DFT results

At the HSE06 hybrid DFT level, a Si dangling bond back-bonded to three O atoms near the Si(001)/SiO2 interface, model 2 (2.6 Å into the amorphous SiO2 from interface 1, total charge +1, reaction: Si-H → bare Si + H on a nearby anion) (remark: one path at one site in one model; this method missed its lab check) shows a relative energy of the transition state, referenced to the neutral passivated site and a Si VBM hole of 3.67 eV.